[WC] Ta3W2Mo (space group Cmmm, #65): density of states within about 0.4 eV of the Fermi energy = 0.672 states/eV per atom
[MS-PBEl] Ni3PdZn8 (space group Pm-3m, #221) (remark: doubtful): density of states within about 0.4 eV of the Fermi energy = 0.394 states/eV per atom